Computed values

Q: What does r2SCAN give for EuHfO3 in Imma, no. 74 (remark: the magnetic order is undecided)?
A: The largest atomic magnetic moment is 6.72 Bohr magnetons, the magnetisation μ0M is 1.20 T and the lowest energy among non-FM spin configurations, referenced to FM is 1 meV per magnetic atom.

Task: estimate the r2SCAN+U result for Ba4Ni3O9 in C2 (remark: the magnetic order is undecided).
Answer: largest atomic magnetic moment 1.68 Bohr magnetons, magnetisation μ0M 0.10 T and lowest energy among non-FM spin configurations, referenced to FM 0.0 meV per magnetic atom